First-principles data

At the PET-OMat-S (machine-learned potential) level, CoNi2Ag (R-3m, No. 166) shows a volume of 12.6 Å³/atom.